Calculated properties

- La-Ag-Au compound LaAg2Au2 (space group Immm): HSE D(E) averaged from about 0.4 eV below to about 0.4 eV above EF 0.364 states/eV per atom, highest Γ-point phonon frequency of the simulation cell 183.2 cm^-1
- TaW5 (space group P-1): HISS+SOC D(E) averaged from about 0.4 eV below to about 0.4 eV above EF 0.209 states/eV per atom